Simulation summary

tetragonal MgLaCu2Al(100) (I-4m2, no. 119), film 4.1 angstroms in thickness by r2SCAN meta-GGA => surface energy 1.12 J/m2